Calculated properties

[r²SCAN+rVV10] α-cristobalite SiO2(101) with 4.9 single silanols per nm², C atom (in a molecule with no bond to the surface; bonded to H, N and 2 C; one of 2 alike) of intact adsorbed SiH3(NiPr2), coverage 0.61 per nm²: bond length d(C-H) = 1.10 Å, bond length d(C-N) = 1.49 Å, minimum C–C bond length = 1.52 Å, largest bonded C–C distance = 1.53 Å, vertical distance above the highest heavy atom of the adsorbate-free surface = 2.0 Å
[HISS] F on O's site in amorphous InGaZnO4, at an O site originally bonded to Ga at 1.86 Å, Ga at 1.90 Å, Zn at 2.06 Å, In at 2.29 Å, Fermi level at the conduction band minimum, against ½F2 and ½O2 (remark: a learned potential made the glass; not checked against measurements; one site in one model): formation energy in charge state +1 = -0.05 eV